Task: estimate the r²SCAN + one-dimensional multiphonon theory with HSE06 coupling result for the Zn_{Si}–Niᵢ center in silicon (spin magnetic moments of 2 and 1 μB in charge states 0 and -1, respectively) (remark: the spin is unsure; from an extrapolated curve; other routes probably dominate; such values missed their lab check badly, and real capture can be far faster).
Answer: electron capture cross-section σn at room temperature via direct multiphonon emission, defect charge q = 0 before capture 1.7e-17 cm² and hole trapping cross-section at room temperature, direct multiphonon mechanism, trap charge -1 before capture 1.8e-23 cm²

Task: estimate the HSE06 + one-dimensional multiphonon theory result for the Cu_{Hf} defect in ordered Hf₀.₅Zr₀.₅O₂ (Pc, no. 7) (spin magnetic moments of 3 and 2 μB in charge states 0 and -1, respectively) (remark: the same atoms are lower as another defect; the spin is unsure; the host also self-traps holes; near or past the s-wave limit, so it only shows fast capture; such values missed their lab check badly, and real capture can be far faster).
Answer: hole trapping cross-section at room temperature, direct multiphonon mechanism, trap charge -1 before capture 1.4e-13 cm², hole trapping cross-section at 150 K, direct multiphonon mechanism, trap charge -1 before capture 3.1e-13 cm², hole trapping cross-section at 450 K, direct multiphonon mechanism, trap charge -1 before capture 8e-14 cm², nonradiative hole capture coefficient at room temperature, direct multiphonon emission, for a centre initially in charge state -1 1e-06 cm³/s and thermal activation energy of σp near 300 K, hole capture by the defect in charge state -1 -0.03 eV